DFT results

formula & case & method & remark & C_Q (e²qQ/h) of ¹⁷O [MHz] \\
\hline
amorphous Ga$_{2}$O$_{3}$ (a-Ga$_{2}$O$_{3}$) & O atom (bonded to 3 Ga; to 4 Ga without the defect; 2.40 Å from the defect) at interstitial H (charge -1; as H on metal; nearest metals Ga at 1.6 Å, Ga at 2.2 Å, Ga at 2.5 Å, Ga at 2.6 Å and Ga at 3.2 Å) & HSE06 on r2SCAN geometries & such values missed their lab check; a learned potential made the glass; usually not the lowest form at this charge; includes a lasting rearrangement of the glass & 4.88 \\